Crystal	System	Method	Remark	Result
otherwise H-terminated Si(001)-2×1	band of the Si-O stretch of OH bonded to Si (mixed with the bend of OH bonded to Si; motion of the slab's own bonds; the lower in wavenumber of 2 such; one mode per cell) at the reacting site after the step H2O(g) → OH* + H* (at the two atoms of one dimer (bare Si and bare Ge)), 2.4 nm² cell	PBEsol	the product may have lower forms	average bond length for the stretching mode 1.669 Å
ligand-exchange pathway from ReCl₅ + AlH(CH₃)₂ to ReHCl₄ + Al(CH₃)₂Cl in the gas phase	-	r2SCAN-D4//ωB97X-D3(BJ)	not checked against measurements; strong spin-orbit coupling is left out	ΔHr(T = 298 K) -106.5 kJ/mol
2H-AlN	S substituting for N, charge 0, spin 1/2, about Cs symmetry, nucleus: Al with 4 N at 1.86 to 1.90 Å, 4.99 Å from the atom with the most spin, mean of 2 alike	HSE06	the sign means little, as η is near 1	²⁷Al CQ 2.47 MHz; EFG asymmetry parameter η 0.94
hafnon (HfSiO₄)	pair made of the Si vacancy and Ti substituting for Hf, in its lowest form at each charge	HSE06	the supercell may bias an open shell's anisotropy; not checked against measurements	E_f(strained) − E_f(unstrained) for q = -1 at EF = E_VBM, hydrostatic ΔV/V0 = -1.5% 39 meV; E_f(strained) − E_f(unstrained) for q = -1 at EF = E_VBM, hydrostatic ΔV/V0 = +1.5% -85 meV; strain-induced shift in formation energy under -2% in-plane biaxial strain on (001), q = -1, EF = E_VBM -142 meV; strain-induced shift in formation energy under +2% in-plane biaxial strain on (001), q = -1, EF = E_VBM -134 meV; ΔE_form (-1% strain, uniaxial stress ∥ [100], q = -1, EF at VBM, most stable orientation) -44 meV; ΔE_form (+1% strain, uniaxial stress ∥ [100], q = -1, EF at VBM, most stable orientation) -45 meV
clean TiN(100) surface	B atom (in BCl2; bonded to 2 Cl, and to N and Ti of the surface) of the adsorbed product of the step BCl3 → BCl2* + Cl*, coverage 0.86 per nm²	r2SCAN on r2SCAN+rVV10 geometries	the product may have lower forms	ground-state partial charge on B from Bader analysis 1.41 e; Bader atomic charge q(B) in the core-hole final state, hole charge counted 0.35 e; Bader electrons gained by the adsorbate upon core-hole creation (overestimates the charge transfer) 1.31
an O vacancy with added N near the interface of amorphous Al2O3 on amorphous InGaZnO4	6.6 Å into the amorphous InGaZnO4 from interface 2	TASK	one site in one model; a metastable level in HSE06; includes a wider rearrangement of the stack; an unsure charge correction; its depth differs with its charge; the same calculation in HSE06 missed its lab check	(+2/+1) charge transition level above the a-InGaZnO₄ VBM 1.38 eV
hydroxyl-covered anatase TiO₂(001) with a terminal OH density of 4.7 × 10¹⁴ cm⁻²	surface Ti atom (bonded to 5 O, and to N of the adsorbate; 1.6 Å below the adsorbate-free surface's top heavy atom) beside intact adsorbed BuNH2, coverage 0.78 per nm²	HSE06 ΔSCF on r2SCAN+rVV10 geometries	the real surface's full reconstruction is left out; its calibration, in a metal, may not carry over; at best metastable, as a reacted form is lower; less sure for a transition metal in a compound	Ti 2p3/2 binding energy (referenced to the vacuum level of the adsorbate-free surface, calibrated to one measured line) 463.62 eV
Ti-on-Si substitutional center near the interface of SiO₂ with the polar basal planes of 4H-SiC	1.3 Å into the 4H-SiC from interface 2, the C face, (000-1), of 4H-SiC against SiO2, at a site bonded to 4 C	HSE06	one site in one model	net magnetic moment (spin only) in charge state +1 1 Bohr magnetons; shortest bond length of the Ti atom, to C, charge state +1 1.973 Å; IAO charge of the Ti atom, charge state +1 1.25 e; max. Hirshfeld spin per atom (C, q = +1) 0.31 Bohr magnetons